Simulation summary

With DFT-r2SCAN, we obtain for orthorhombic ordered MoSn₁.₅Ge₀.₅ [Fmm2, #42] a crystal density of 8.694 g/cc, a mean NN distance of 2.796 Å, a unit cell dimension a of 5.367 Å, a lattice parameter b of 9.309 Å, a c-axis lattice parameter of 9.491 Å and a mean distance between the germanium site and the 15 closest atoms of 3.231 Å.

With DFT-r2SCAN, we obtain for ReOs7 [P-6m2] a crystal density of 22.32 g/cc, a mean NN distance of 2.677 Å, a unit cell dimension a of 5.490 Å, a c-axis lattice parameter of 4.326 Å, a mean bond length at the Re site for 12-fold coordination of 2.716 Å and a mean bond length at the Os site for 12-fold coordination of 2.713 Å.